We ran r²SCAN on a self-trapped electron in wolframite-type ScTaO4 (space group P2/c) and found that its polaron stabilization energy is 0.41 eV, its energy level below the conduction band minimum is 1.19 eV, its lattice distortion energy is 0.78 eV and its hopping barrier is 0.12 eV.
We ran r²SCAN on a self-trapped hole in LaMg2NbN4 (space group Pmn21) (remark: no self-trapped carrier was found) and found that its polaron stabilization energy is 0.00 eV.
We ran r2SCAN+rVV10 on a self-trapped electron in Sr4Se3S (space group R-3m) (remark: no self-trapped carrier was found) and found that its polaron stabilization energy is 0.00 eV.
When an electron trapped by its own lattice distortion in triclinic Sn2(SO4)3 (space group P-1) is calculated with r2SCAN+rVV10, the polaron stabilization energy is 1.64 eV, the energy level below the conduction band minimum is 3.39 eV, the lattice distortion energy is 1.75 eV and the hopping barrier is 0.68 eV.